Simulation summary

Within r²SCAN, MgZnAl4O8 in Amm2 is found to have an alloy formation enthalpy from the Cmcm parent compounds MgAl₂O₄ and ZnAl₂O₄ of -0.033 meV per atom.